First-principles data

Q: What does r2SCAN give for the FePTe(001) surface (P2_1/c) (film thickness 5.5 Å)?
A: The theoretical energy band gap is 0.00 eV.

Task: estimate the HSE06 result for the GaAl4P2As3(100) surface (Imm2) (film thickness 4.0 Å).
Answer: theoretical energy band gap 2.67 eV

Q: What does HISS give for TiTaSb (I4/mmm)?
A: The theoretical energy band gap is 0.00 eV.

Task: estimate the r2SCAN result for BaCa3Sr2Fe2O12 (P-4).
Answer: theoretical energy band gap 0.00 eV

Q: What does HSE06 give for the Ba2CuN2(100) surface (I4/mmm) (film thickness 4.0 Å)?
A: The theoretical energy band gap is 0.00 eV.

Task: estimate the GW (G0W0@r2SCAN) result for K4SrCd3Bi4 (I-42m).
Answer: theoretical energy band gap 0.48 eV

Task: estimate the PBEsol result for the YScAgCu(110) surface (P4mm) (film thickness 9.5 Å).
Answer: theoretical energy band gap 0.00 eV

Q: What does HISS+SOC give for a 2D sheet of Sb6S4Te5 (C2/m) (1 ML)?
A: The theoretical energy band gap is 0.96 eV.

Q: What does HSE06 give for the TiNi2Cu(001) surface (Pmmn) (film thickness 8.7 Å)?
A: The theoretical energy band gap is 0.00 eV.

Task: estimate the HSE06 result for the NiBiTe(11-20) surface (P3m1) (film thickness 16.0 Å).
Answer: theoretical energy band gap 0.00 eV

Task: estimate the PBEsol result for the (100) surface of Ni8Cu3 (C2/m) (11.3 Å film).
Answer: theoretical energy band gap 0.00 eV

Q: What does HSE06 give for ScGeBiTe4 (R3m)?
A: The theoretical energy band gap is 1.04 eV.